Computed values

TiTaV2O6 in R3, point defect W_V (site 1 of 2), 1 in 8 by DFT-PBEsol → density of states within about 0.4 eV of the Fermi level 0.488 states/eV per atom, spin polarisation near the Fermi level 25.65 %, net spin moment of the cell 13.47 μB, largest spin moment on one atom 1.436 μB
Pd7AgSe2 in I4/mmm, neutral Pd vacancy (12-fold site), 30-atom cell by DFT-PBEsol → density of states within about 0.4 eV of the Fermi level 0.621 states/eV per atom
LaRhSn2 in R-3m, point defect Ag_Rh, 1 in 8 by SevenNet-l3i5 (machine-learned potential) → substitution energy 1.1 eV
CaLa5 in P4/mmm by DFT-PBEsol → density of states within about 0.4 eV of the Fermi level 1.521 states/eV per atom